DFT results

## Pb₃CdSSe₃, atomically thin sheet
LDA results
remark: doubtful
ionisation energy: 4.98 eV